Computed values

According to HSE06 on r²SCAN geometries, an O atom (bonded to 2 In and 2 Zn; 3.91 Å from the defect) at an O vacancy (charge 0; the missing O was bonded to 2 In and 1 Ga; nearest metals In at 1.9 Å, In at 1.9 Å, Ga at 3.0 Å, In at 3.1 Å and Ga at 3.5 Å) in amorphous InGaZnO4 (remark: such values missed their lab check; a learned potential made the glass) has a quadrupole coupling C_Q of ¹⁷O of 2.20 MHz.